{"formula": "2H-gallium antimonide", "case": "+1% biaxial strain parallel to (0001)", "xc": "r²SCAN", "lowest optical phonon at the zone centre (negative if imaginary) [cm⁻¹]": 42.41}
{"formula": "Li2ZnCdP2", "sg": "P-4m2, #115", "case": "+2% strain along [100], no Poisson relaxation", "xc": "CHGNet 0.3.0 (machine-learned potential)", "lowest optical phonon at the zone centre (negative if imaginary) [cm⁻¹]": 54.09}
{"formula": "Sc2ZnO4", "sg": "R3m, #160", "xc": "SevenNet-l3i5 (machine-learned potential)", "lowest optical phonon at the zone centre (negative if imaginary) [cm⁻¹]": 91.08}
{"formula": "cubic rubidium lead iodide", "xc": "GGA-PBE", "lowest optical phonon at the zone centre (negative if imaginary) [cm⁻¹]": -29.94, "birefringence (extraordinary less ordinary index)": 0.000}
{"formula": "ordered Mg0.5Zn0.5O", "sg": "R3m, #160", "case": "+1.2% biaxial strain parallel to (0001)", "xc": "r²SCAN", "lowest optical phonon at the zone centre (negative if imaginary) [cm⁻¹]": 125.0, "mean electronic relative permittivity": 3.501, "long-wavelength refractive index (mean over directions)": 1.871, "birefringence (extraordinary less ordinary index)": -0.040}
{"formula": "MgCd2HgSe4", "sg": "Pmm2, #25", "xc": "GGA-PBE", "lowest optical phonon at the zone centre (negative if imaginary) [cm⁻¹]": 27.07}
{"formula": "K5NaS3", "sg": "P-62m", "xc": "GGA-PBE", "lowest optical phonon at the zone centre (negative if imaginary) [cm⁻¹]": -51.54}
{"formula": "PtNiAl3", "sg": "P3m1, #156", "xc": "MACE-MPA-0 (machine-learned potential)", "lowest optical phonon at the zone centre (negative if imaginary) [cm⁻¹]": 131.2}
{"formula": "ThNi2", "sg": "P6/mmm", "case": "on the lattice of ThCu2", "xc": "MACE-MPA-0 (machine-learned potential)", "lowest optical phonon at the zone centre (negative if imaginary) [cm⁻¹]": 51.63}
{"formula": "Y2ScBN4", "sg": "I4/mmm, #139", "xc": "SevenNet-l3i5 (machine-learned potential)", "lowest optical phonon at the zone centre (negative if imaginary) [cm⁻¹]": -697.9}
{"formula": "LaTi2NbO7", "sg": "Cmcm, #63", "xc": "MACE-MPA-0 (machine-learned potential)", "lowest optical phonon at the zone centre (negative if imaginary) [cm⁻¹]": -132.1}
{"formula": "B2 ruthenium monosilicide", "case": "+3% (110) biaxial strain, out-of-plane dimension fixed", "xc": "GGA-PBEsol", "lowest optical phonon at the zone centre (negative if imaginary) [cm⁻¹]": 151.2}
{"formula": "InGaSeTe", "sg": "R3m, #160", "xc": "PET-OMAD-S+D3(BJ) (machine-learned potential)", "lowest optical phonon at the zone centre (negative if imaginary) [cm⁻¹]": 15.63}
{"formula": "half-Heusler TiNiGe", "sg": "F-43m, #216", "xc": "PW91", "lowest optical phonon at the zone centre (negative if imaginary) [cm⁻¹]": 233.5, "mean electronic relative permittivity": 22.59, "long-wavelength refractive index (mean over directions)": 4.753, "birefringence (extraordinary less ordinary index)": 0.000}
{"formula": "Hg4Zn4S7Se", "sg": "P3m1, #156", "case": "-1.5% strain applied along the [0001] axis", "xc": "PET-OMat-S (machine-learned potential)", "lowest optical phonon at the zone centre (negative if imaginary) [cm⁻¹]": 19.36}
{"formula": "B3Al5N8", "sg": "Pm", "xc": "r²SCAN", "lowest optical phonon at the zone centre (negative if imaginary) [cm⁻¹]": 128.3, "mean electronic relative permittivity": 4.514, "long-wavelength refractive index (mean over directions)": 2.125}
{"formula": "Hf2TiCN2", "sg": "Imm2, #44", "xc": "PET-OMat-S (machine-learned potential)", "lowest optical phonon at the zone centre (negative if imaginary) [cm⁻¹]": 135.0}
{"formula": "Ga2PSb", "sg": "P-4m2", "case": "+0.5% biaxial strain in the (001) plane", "xc": "PET-MAD-S 1.6 (machine-learned potential)", "lowest optical phonon at the zone centre (negative if imaginary) [cm⁻¹]": 78.99}
{"formula": "LiBaBi", "sg": "P-62m, #189", "case": "+2% strain applied along the [0001] axis", "xc": "PBE+D3", "lowest optical phonon at the zone centre (negative if imaginary) [cm⁻¹]": 41.87}
{"formula": "ordered Sc0.5In0.5N", "sg": "R-3m, #166", "case": "+1.5% (0001) biaxial strain, out-of-plane dimension fixed", "xc": "GGA-PBEsol", "lowest optical phonon at the zone centre (negative if imaginary) [cm⁻¹]": 122.6}
{"formula": "InGaAl2N4", "sg": "P-42m", "case": "+2.25% shear strain between [110] and [001]", "xc": "r2SCAN+D3(BJ)", "lowest optical phonon at the zone centre (negative if imaginary) [cm⁻¹]": 160.0, "mean electronic relative permittivity": 5.181, "long-wavelength refractive index (mean over directions)": 2.276}
{"formula": "AgAu2N", "sg": "P4/mmm, #123", "case": "-0.5% biaxial strain parallel to (001)", "xc": "PET-OMat-S (machine-learned potential)", "lowest optical phonon at the zone centre (negative if imaginary) [cm⁻¹]": 10.95}
{"formula": "Co2InGe", "sg": "Fm-3m, #225", "xc": "PET-OMat-S (machine-learned potential)", "lowest optical phonon at the zone centre (negative if imaginary) [cm⁻¹]": 150.5}
{"formula": "wurtzite aluminum arsenide", "xc": "DFT-LDA", "lowest optical phonon at the zone centre (negative if imaginary) [cm⁻¹]": 67.84, "mean electronic relative permittivity": 9.533, "lab value": "AlAs (F-43m): electronic permittivity = 8.16 (300 K)"}